{"compound": "intermetallic Mg2InBi2", "space_group": "P21/m", "method": "r2SCAN+rVV10", "unscreened free-electron (Drude) plasma energy [eV]": 3.82, "minimum unscreened plasma energy over polarizations [eV]": 3.31, "lowest bulk plasmon energy [eV]": 12.71, "solar absorptance at zero transmittance [%]": 44, "visible transmittance T_vis at a film thickness of 10 nm [%]": 15, "spectral extent of optical hyperbolicity [eV]": 0.00}
{"compound": "intermetallic Zr10In3Bi3", "space_group": "P-62m", "method": "DFT-r2SCAN", "unscreened free-electron (Drude) plasma energy [eV]": 2.32, "minimum unscreened plasma energy over polarizations [eV]": 1.93, "lowest bulk plasmon energy [eV]": 15.95, "solar absorptance at zero transmittance [%]": 47, "visible transmittance T_vis at a film thickness of 10 nm [%]": 23, "spectral extent of optical hyperbolicity [eV]": 0.00}
{"compound": "intermetallic Y2Ga2Al", "space_group": "P4/mbm", "method": "DFT-r2SCAN", "unscreened free-electron (Drude) plasma energy [eV]": 3.59, "lowest bulk plasmon energy [eV]": 14.03, "solar absorptance at zero transmittance [%]": 45, "visible transmittance T_vis at a film thickness of 10 nm [%]": 24, "spectral extent of optical hyperbolicity [eV]": 0.00, "average imaginary part of the interband relative permittivity (800–2500 nm)": 30}
{"compound": "La2MgPd4P3 (lanthanum magnesium palladium phosphide)", "space_group": "P-4m2", "method": "DFT-r2SCAN", "unscreened free-electron (Drude) plasma energy [eV]": 2.86, "minimum unscreened plasma energy over polarizations [eV]": 2.46, "lowest bulk plasmon energy [eV]": 14.45, "solar absorptance at zero transmittance [%]": 52, "visible transmittance T_vis at a film thickness of 10 nm [%]": 34, "spectral extent of optical hyperbolicity [eV]": 0.00}
{"compound": "LaAu3Si2", "space_group": "C2/m", "method": "DFT-r2SCAN", "unscreened free-electron (Drude) plasma energy [eV]": 3.62, "minimum unscreened plasma energy over polarizations [eV]": 2.65, "lowest bulk plasmon energy [eV]": 13.69, "solar absorptance at zero transmittance [%]": 43, "visible transmittance T_vis at a film thickness of 10 nm [%]": 25, "spectral extent of optical hyperbolicity [eV]": 0.00}
{"compound": "Mg3Rh2IrIn3", "space_group": "P-62m", "method": "DFT-r2SCAN", "unscreened free-electron (Drude) plasma energy [eV]": 4.91, "minimum unscreened plasma energy over polarizations [eV]": 3.83, "lowest bulk plasmon energy [eV]": 14.19, "solar absorptance at zero transmittance [%]": 41, "visible transmittance T_vis at a film thickness of 10 nm [%]": 31, "spectral extent of optical hyperbolicity [eV]": 0.00}
{"compound": "LuMn2Ge2 (lutetium manganese germanide)", "space_group": "I4/mmm", "method": "DFT-r2SCAN", "unscreened free-electron (Drude) plasma energy [eV]": 2.48, "lowest bulk plasmon energy [eV]": 16.92, "solar absorptance at zero transmittance [%]": 50, "visible transmittance T_vis at a film thickness of 10 nm [%]": 28, "average imaginary part of the interband relative permittivity (800–2500 nm)": 26}
{"compound": "Sc3AgS (scandium silver sulfide)", "space_group": "Pnma", "method": "DFT-r2SCAN", "unscreened free-electron (Drude) plasma energy [eV]": 1.96, "minimum unscreened plasma energy over polarizations [eV]": 1.01, "lowest bulk plasmon energy [eV]": 13.09, "−ε′/ε″ (633 nm)": 0.27, "solar absorptance at zero transmittance [%]": 47, "visible transmittance T_vis at a film thickness of 10 nm [%]": 43}
{"compound": "Zr3Te4S2", "space_group": "P3m1", "method": "r2SCAN+rVV10", "unscreened free-electron (Drude) plasma energy [eV]": 1.55, "minimum unscreened plasma energy over polarizations [eV]": 0.11, "lowest bulk plasmon energy [eV]": 17.87, "−ε′/ε″ (633 nm)": 0.08, "solar absorptance at zero transmittance [%]": 60, "visible transmittance T_vis at a film thickness of 10 nm [%]": 49}
{"compound": "intermetallic ScHfAl", "space_group": "P63/mmc", "method": "DFT-r2SCAN", "unscreened free-electron (Drude) plasma energy [eV]": 2.57, "lowest bulk plasmon energy [eV]": 15.04, "solar absorptance at zero transmittance [%]": 47, "visible transmittance T_vis at a film thickness of 10 nm [%]": 32, "average imaginary part of the interband relative permittivity (800–2500 nm)": 32}
{"compound": "intermetallic Sr4CaAl9", "space_group": "R-3m", "method": "DFT-r2SCAN", "unscreened free-electron (Drude) plasma energy [eV]": 3.23, "minimum unscreened plasma energy over polarizations [eV]": 1.69, "lowest bulk plasmon energy [eV]": 12.17, "solar absorptance at zero transmittance [%]": 41, "visible transmittance T_vis at a film thickness of 10 nm [%]": 20, "spectral extent of optical hyperbolicity [eV]": 0.06}
{"compound": "Fe2NiAl", "space_group": "Immm", "method": "DFT-r2SCAN", "unscreened free-electron (Drude) plasma energy [eV]": 6.03, "minimum unscreened plasma energy over polarizations [eV]": 5.52, "lowest bulk plasmon energy [eV]": 16.84, "−ε′/ε″ (633 nm)": 0.41, "solar absorptance at zero transmittance [%]": 37, "visible transmittance T_vis at a film thickness of 10 nm [%]": 32}
{"compound": "intermetallic ZrTi2", "space_group": "Cmcm", "method": "DFT-r2SCAN", "unscreened free-electron (Drude) plasma energy [eV]": 3.44, "minimum unscreened plasma energy over polarizations [eV]": 2.42, "lowest bulk plasmon energy [eV]": 9.38, "−ε′/ε″ (633 nm)": 0.12, "solar absorptance at zero transmittance [%]": 38, "visible transmittance T_vis at a film thickness of 10 nm [%]": 17}
{"compound": "La3RhIn3Si2 (lanthanum rhodium indium silicide)", "space_group": "P-62m", "method": "DFT-r2SCAN", "unscreened free-electron (Drude) plasma energy [eV]": 2.37, "minimum unscreened plasma energy over polarizations [eV]": 2.05, "lowest bulk plasmon energy [eV]": 12.97, "solar absorptance at zero transmittance [%]": 48, "visible transmittance T_vis at a film thickness of 10 nm [%]": 21, "spectral extent of optical hyperbolicity [eV]": 0.01}
{"compound": "intermetallic Mn2Ru", "space_group": "Cmcm", "method": "DFT-r2SCAN", "unscreened free-electron (Drude) plasma energy [eV]": 3.34, "minimum unscreened plasma energy over polarizations [eV]": 2.62, "solar absorptance at zero transmittance [%]": 39, "visible transmittance T_vis at a film thickness of 10 nm [%]": 15, "spectral extent of optical hyperbolicity [eV]": 0.00, "average imaginary part of the interband relative permittivity (800–2500 nm)": 45}
{"compound": "Sr2Rh4GaGe3 (strontium rhodium gallium germanide)", "space_group": "P-4m2", "method": "DFT-r2SCAN", "unscreened free-electron (Drude) plasma energy [eV]": 4.06, "minimum unscreened plasma energy over polarizations [eV]": 3.03, "lowest bulk plasmon energy [eV]": 13.63, "−ε′/ε″ (633 nm)": 0.42, "solar absorptance at zero transmittance [%]": 38, "visible transmittance T_vis at a film thickness of 10 nm [%]": 32}
{"compound": "CaRh4P3 (calcium rhodium phosphide)", "space_group": "P4/mmm", "method": "DFT-r2SCAN", "unscreened free-electron (Drude) plasma energy [eV]": 3.47, "lowest bulk plasmon energy [eV]": 20.35, "solar absorptance at zero transmittance [%]": 46, "visible transmittance T_vis at a film thickness of 10 nm [%]": 22, "spectral extent of optical hyperbolicity [eV]": 0.00, "average imaginary part of the interband relative permittivity (800–2500 nm)": 30}
{"compound": "CaCoNiB2 (calcium cobalt nickel boride)", "space_group": "I-4m2", "method": "DFT-r2SCAN", "unscreened free-electron (Drude) plasma energy [eV]": 4.11, "minimum unscreened plasma energy over polarizations [eV]": 3.80, "lowest bulk plasmon energy [eV]": 11.99, "−ε′/ε″ (633 nm)": 0.10, "solar absorptance at zero transmittance [%]": 49, "visible transmittance T_vis at a film thickness of 10 nm [%]": 34}
{"compound": "Ca4Y3ScSe8 (calcium yttrium scandium selenide)", "space_group": "R-3m", "method": "DFT-r2SCAN", "unscreened free-electron (Drude) plasma energy [eV]": 4.06, "minimum unscreened plasma energy over polarizations [eV]": 3.27, "lowest bulk plasmon energy [eV]": 1.95, "optical transparency window width ΔE above the plasmon [eV]": 1.46, "solar absorptance at zero transmittance [%]": 57, "visible transmittance T_vis at a film thickness of 10 nm [%]": 87}
{"compound": "LaRhSn", "space_group": "P-62m", "method": "DFT-r2SCAN", "unscreened free-electron (Drude) plasma energy [eV]": 2.79, "minimum unscreened plasma energy over polarizations [eV]": 2.64, "lowest bulk plasmon energy [eV]": 13.26, "solar absorptance at zero transmittance [%]": 49, "visible transmittance T_vis at a film thickness of 10 nm [%]": 21, "spectral extent of optical hyperbolicity [eV]": 0.00}
{"compound": "Sr5YSe6", "space_group": "C2/m", "method": "r2SCAN+rVV10", "unscreened free-electron (Drude) plasma energy [eV]": 2.61, "minimum unscreened plasma energy over polarizations [eV]": 2.49, "lowest bulk plasmon energy [eV]": 1.22, "optical transparency window width ΔE above the plasmon [eV]": 2.30, "solar absorptance at zero transmittance [%]": 75, "visible transmittance T_vis at a film thickness of 10 nm [%]": 94}
{"compound": "intermetallic NbGa2Al", "space_group": "I4/mmm", "method": "DFT-r2SCAN", "unscreened free-electron (Drude) plasma energy [eV]": 1.90, "minimum unscreened plasma energy over polarizations [eV]": 1.38, "lowest bulk plasmon energy [eV]": 16.89, "solar absorptance at zero transmittance [%]": 49, "visible transmittance T_vis at a film thickness of 10 nm [%]": 19, "spectral extent of optical hyperbolicity [eV]": 0.06}
{"compound": "intermetallic SrIrZnGa", "space_group": "R3m", "method": "DFT-r2SCAN", "unscreened free-electron (Drude) plasma energy [eV]": 4.84, "minimum unscreened plasma energy over polarizations [eV]": 2.35, "lowest bulk plasmon energy [eV]": 12.29, "−ε′/ε″ (633 nm)": 0.76, "solar absorptance at zero transmittance [%]": 42, "visible transmittance T_vis at a film thickness of 10 nm [%]": 39}
{"compound": "intermetallic Mg8CuIn2", "space_group": "Immm", "method": "DFT-r2SCAN", "unscreened free-electron (Drude) plasma energy [eV]": 5.52, "minimum unscreened plasma energy over polarizations [eV]": 5.35, "lowest bulk plasmon energy [eV]": 11.42, "−ε′/ε″ (633 nm)": 0.87, "solar absorptance at zero transmittance [%]": 24, "visible transmittance T_vis at a film thickness of 10 nm [%]": 13}